We ran rev-vdW-DF2 on atomic C adsorbed on Al-terminated D023-ZrAl3(110) and found that its shortest C–Al bond length between adsorbate and surface is 1.87 Å and its shortest C–Zr bond length between adsorbate and surface is 2.33 Å.

When Al(C2H5)3* on Br-precovered Al-terminated γ-TiAl(110) (7.3 Br per nm²) (surface cell area 1.37 nm²) is calculated with rev-vdW-DF2 (remark: the surface itself rearranges; the layer has a lower arrangement that the search missed; may include a further rebuilding of the surface), the shortest C–Al bond length between adsorbate and surface is 2.06 Å, the longest Al-C bond length in the adsorbate is 2.36 Å and the d_max(C-C) within the adsorbate is 1.54 Å.

When C2/Ni2Al3(10-11) (Al-terminated) is calculated with rev-vdW-DF2, the shortest C–Al bond length between adsorbate and surface is 1.98 Å and the d_C–C of the adsorbed species is 1.33 Å.

When CH3NC(CH3)NCH2 on the (001) face of Al/Cu-terminated η2-CuAl in the b < c < a setting is calculated with rev-vdW-DF2, the shortest C–Al bond length between adsorbate and surface is 2.06 Å, the shortest N–Al bond length between adsorbate and surface is 1.94 Å, the longest C-N bond length in the adsorbate is 1.47 Å and the d_C–C of the adsorbed species is 1.51 Å.